Computed values

crystal & space group & system & theory & result \\
\hline
CsO$_4$I & I4$_1$/amd, #141 & - & DFT-LDA & formation energy -0.94 eV per atom \\
WSCl4 & P-1 & at 0.5 GPa & HISS & computed smallest direct gap 3.171 eV \\
M'-TaLuO$_4$ & - & - & DFT-LDA & energy relative to the C2/c structure -3.18 meV/atom \\
Sn$_2$Ag$_3$Ni$_3$ & P$\bar{6}$m2, #187 & - & DFT (PBEsol) & bulk modulus 133 GPa \\
IrPS & Pmn2$_1$, #31 & - & DFT (PBEsol) & volume 15.4 Å³ per atom \\
BiCdRbF$_6$ & P312, #149 & - & mBEEF & volume 20.7 Å³ per atom \\
ScAg$_2$NaCl$_6$ & R3, #146 & - & PET-OMat-S (machine-learned potential) & volume 24.9 Å³ per atom \\
η-Ti$_3$N$_2$ & - & at 20 gigapascals & MACE-MPA-0 (machine-learned potential) & lowest optical phonon at the zone centre (negative if imaginary) 182.9 cm⁻¹ \\
Al$_2$Ga$_3$N$_4$P & Cm, #8 & - & SevenNet-l3i5 (machine-learned potential) & volume 12.6 Å³ per atom \\
SrGe$_2$Cl$_6$ & C2/m, #12 & - & rVV10 & volume 26.8 Å³ per atom \\
Al$_3$PtMoTi & Amm2, #38 & - & DFT-LDA & computed band gap 0.00 eV \\
Ti2VSi2 & P4/mbm & +1% uniaxial strain along [110], other dimensions held & MACE-MPA-0 (machine-learned potential) & energy relative to the unstrained cell 1.315 meV/atom; uniaxial stress, positive in tension 2.852 GPa \\